DFT results

r2SCAN+rVV10 gives LiSbO<sub>2</sub> in P2<sub>1</sub>/c, No. 14 a band-gap shift per unit pressure of -100 meV/GPa, a computed dE_g/d ln V of 2.41 eV and a bulk modulus B of 24.0 GPa. r2SCAN+rVV10 gives Sr6Si2ON in Fm-3m a d<sub>NN</sub>(Sr–N) of 2.52 Å, a d<sub>NN</sub>(Sr–O) of 2.55 Å and a d<sub>NN</sub>(Sr–Si) of 3.58 Å. r2SCAN+rVV10 gives C<sub>10</sub>H<sub>11</sub>BrN<sub>4</sub> in P-1, No. 2 a mean Bader charge on carbon atoms of 0.22 e, a mean Bader charge on hydrogen atoms of 0.08 e, a mean Bader charge on nitrogen atoms of -0.73 e and a mean Bader charge on bromine atoms of -0.21 e. DFT-r2SCAN gives La<sub>6</sub>Mg<sub>5</sub>Ag in Cmmm, No. 65 an optical dielectric constant (real part, 633 nm) of -8.6 and an imaginary dielectric function ε<sub>2</sub>(633 nm) of 16.